DFT results

trigonal KTlZn₂Bi₂ in P3̄m1 by r²SCAN (remark: doubtful) → c 10.26 angstrom
triclinic Cd₂Hg₄Se₃S₃ in P1, +2% biaxial strain in the (010) plane by r²SCAN → mean atomic volume 28.1 Å³ per atom
orthorhombic Ca₂LaAuSe₄ in Cmmm by r²SCAN (remark: doubtful) → reciprocal of the direction-averaged inverse hole effective mass 0.376 m_e
orthorhombic ordered Cs₀.₇₅Na₀.₂₅Se in Immm, on the lattice of Cs3NaTe4 by r²SCAN → reciprocal of the direction-averaged inverse hole effective mass 1.923 m_e
triclinic C₈H₁₂O₄ in P1̄, at 4 GPa by rVV10 → lowest zone-centre optic mode frequency (negative when imaginary) 100.1 cm-1
monoclinic NiCu₆ in C2/m, +0.75% uniaxial strain along [010] by MEAM (force field) → E(ε) − E(0) 0.306 meV atom⁻¹, uniaxial normal stress (compression negative) 1.106 GPa
RaBi2O6 in P-31m by HSE06 → calculated band gap 2.73 eV
tetragonal Ba₂RuNbO₆ in P4/mmm, P4/mmm order with 33% unlike pairs by HSE06 → calculated band gap 0.00 eV
tetragonal TiW₂Al₅ in P4/mmm by MACE-MPA-0 (machine-learned potential) → elastic stiffness c44 99.34 GPa, Poisson's ratio νH in the Hill approximation 0.383
tetragonal ScMnGe in I4/mmm by PBEsol+DMFT → maximum long-time d-shell magnetic moment in the paramagnetic phase 3.309 Bohr magnetons, largest instantaneous d-shell magnetic moment 3.523 Bohr magnetons
Mn2GeCl6 in C2/m, on the lattice of Mn2GeBr6 by r2SCAN+rVV10 → net magnetic moment μ 1.11 μB/atom
tetragonal RhCd₃Cu₄ in I4/mmm by HISS → lowest zone-centre optic mode frequency (negative when imaginary) 69.01 cm-1
tetragonal V₃FeCo₄ in I4/mmm, at 7.5 GPa by r²SCAN (remark: doubtful) → net magnetic moment μ 0.00 μB/atom
monoclinic C₁₀H₁₀Br₂N₂Pd in C2/m, -3% biaxial strain in the (100) plane, other dimensions held by rVV10 → calculated smallest direct gap 1.830 eV
HfTa2Ge2 in P4/mbm, +2% uniaxial strain along [110] by rMS-RPBEl → density of states within about 0.2 eV of the Fermi energy 0.281 states/eV per atom
cubic Pd₆Cu₂B in Fm3̄m by MACE-MPA-0 (machine-learned potential) → polycrystalline longitudinal elastic wave velocity vl 4.486 km s⁻¹, aggregate shear-wave velocity VS 2.140 km s⁻¹, θD^el 296.6 K